Relaxed structures from a DFT study of the gas-phase protolysis SiH2I2 + CH3C(O)OH → SiHI2OC(CH3)(O) + H2

They can include metastable forms and fragments. Learned potentials proposed many of the starting structures.

A free molecule (2 C, 4 H, 2 I, 2 O and 1 Si atoms, singlet), relaxed in ωB97X-D3(BJ):
11
pbc="F F F"
C -1.204 -0.039 1.636
H -2.192 0.032 1.157
H -0.977 0.944 2.073
H -1.215 -0.809 2.417
C -0.169 -0.378 0.6
O 0.553 -1.339 0.602
O -0.119 0.553 -0.396
Si 0.939 0.433 -1.678
H 0.648 1.625 -2.487
I 0.516 -1.534 -2.984
I 3.219 0.514 -0.939
